First-principles data

Ca2Al2Ga2SnGe (Cmmm, No. 65), (1+1) SL
functional: vdW-DF2
mean atomic volume: 24 A^3/atom

Hf2GaC (R-3m, No. 166)
functional: DFT-HSE06
theoretical band gap Eg: 0.0 eV

Cu3Au-type Ni3Sn
functional: DFT (LDA)
density of states within about 0.4 eV of the Fermi energy: 0.865 states/eV per atom

Hf2Sn2S7Te (Cm, No. 8)
functional: SCAN+rVV10
density of states within about 0.4 eV of the Fermi energy: 0.103 states/eV per atom

Nb2Mo2C3 (R3m, No. 160), (4+4) SL
functional: DFT-HSE06
density of states within about 0.4 eV of the Fermi energy: 0.292 states/eV per atom

CsKCAs2 (C2/m, No. 12), (4+4) SL
functional: DFT-HSE06
mass density: 2.971 g cm⁻³
mean NN distance: 2.335 Å
cell parameter a: 7.484 Å
unit cell dimension b: 7.321 Å
c: 27.25 Å
conventional-cell β: 91.68 °

Ca2CdZnS4 (Pmm2, No. 25)
functional: SOGGA
hole conductivity effective mass (directional harmonic mean): 1.462 m₀

NbWIr6 (P-6m2, No. 187), (1+1) SL
functional: DFT-r2SCAN
density of states within about 0.4 eV of the Fermi energy: 0.448 states/eV per atom

LuOBr, free-standing 2D crystal, bilayer, parallel stacking, Br over O
functional: HSE06+D3
theoretical band gap Eg: 5.2 eV

BaPd2Ga (R-3m)
functional: optPBE-vdW
remark: doubtful: it includes the strain energy of another functional's geometry
formation energy per atom: -0.7 eV atom⁻¹

TlRbLi2Se2 (P4mm, No. 99)
functional: DFT-r2SCAN
remark: doubtful
hole conductivity effective mass (directional harmonic mean): 0.588 m₀

CoSnPb (P4/nbm, No. 125), (2+2) SL
functional: HISS
density of states within about 0.4 eV of the Fermi energy: 0.386 states/eV per atom

NbPd2 (Immm, No. 71)
functional: DFT-PBEsol
reflectivity at 589 nm: 54.43 %
refractive index at 589 nm: 3.755
k (589 nm): 3.217
refractive index at 193 nm: 1.010
k (193 nm): 2.438

Na2SrSeS (P3m1, No. 156), (1+1) SL
functional: PET-OMat-S (machine-learned potential)
mean atomic volume: 27 A^3/atom

CdGeN2 (I-42d, No. 122)
functional: DFT-HSE06
mass density: 6.787 g cm⁻³
mean NN distance: 1.962 Å
cell parameter a: 4.909 Å
c: 8.651 Å
average distance d_avg from Ge to the 4 nearest atoms: 1.860 Å

HfTaSi (Pnma, No. 62)
functional: r2SCAN+rVV10
reflectivity at 589 nm: 50.67 %
refractive index at 589 nm: 3.454
k (589 nm): 2.858
refractive index at 193 nm: 2.008
k (193 nm): 2.004

SrY2S4 (P2/m)
functional: DFT-PBEsol
hole conductivity effective mass (directional harmonic mean): 0.697 m₀

HgGeBi2 (I-42d, No. 122)
functional: TPSS
density of states within about 0.4 eV of the Fermi energy: 0.247 states/eV per atom

Zr2CdC (Cmcm)
functional: DFT-r2SCAN
density of states within about 0.4 eV of the Fermi energy: 0.404 states/eV per atom

VSnO4 (P-421m, No. 113), (2+2) SL
functional: LAK
theoretical band gap Eg: 1.0 eV

Hf4V (C2/m, No. 12)
functional: DFT-r2SCAN
theoretical band gap Eg: 0.0 eV

NbAsP (P2/c), 2 + 2 superlattice
functional: TM
mean atomic volume: 17 A^3/atom

Sr2Y2O4IBr (P4mm, No. 99), (1+1) SL
functional: DFT-HSE06
formation energy per atom: -3.0 eV atom⁻¹

FePtNiCu (I-4m2)
functional: DFT-r2SCAN
mean atomic volume: 12 A^3/atom

hexagonal Gd2O3
functional: DFT-PBEsol
formation energy per atom: -3.6 eV atom⁻¹
expt.: Gd2O3 (body-centred cubic, Ia-3): formation enthalpy = -433.9 kcal/mol (298.15 K)

Sb3TeS (P2/m, No. 10), (1+1) SL
functional: PET-OMat-S (machine-learned potential)
Voigt–Reuss–Hill shear modulus: 14.45 GPa
Young's modulus E in the Hill approximation: 38.68 GPa
ν_VRH: 0.338
polycrystalline longitudinal elastic wave velocity vl: 3.156 km s⁻¹
transverse wave speed cT in a polycrystalline solid: 1.561 km s⁻¹
θD from elastic constants: 169.0 K

Ir2SnGe (Pmma, No. 51), (1+1) SL
functional: PET-MAD-S 1.6 (machine-learned potential)
bulk modulus: 168 GPa

LaZrMn4 (F-43m), 1 + 1 superlattice
functional: PBEsol+DMFT
highest long-lived on-site d-electron moment in the paramagnetic (PM) phase: 1.600 μ_B
instantaneous d-shell moment (maximum over sites): 2.563 μ_B
quasiparticle mass enhancement: 3.128

Mg3Cd3Se2Te4 (Cm, No. 8)
functional: PET-OMat-S (machine-learned potential)
Voigt–Reuss–Hill shear modulus: 14.01 GPa
Young's modulus E in the Hill approximation: 37.35 GPa
highest zone-center phonon frequency of the computed cell: 270.4 cm-1
ν_VRH: 0.333
polycrystalline longitudinal elastic wave velocity vl: 3.508 km s⁻¹
transverse wave speed cT in a polycrystalline solid: 1.754 km s⁻¹

PdAg2Se (Cmcm)
functional: SCAN+rVV10
density of states within about 0.4 eV of the Fermi energy: 0.151 states/eV per atom

Rh3Sn (Pm-3m, No. 221)
functional: DFT (LDA)
density of states within about 0.4 eV of the Fermi energy: 1.139 states/eV per atom

InAl2GaAsPSb2 (P1), 2 + 2 superlattice
functional: DFT-r2SCAN
formation energy per atom: -0.4 eV atom⁻¹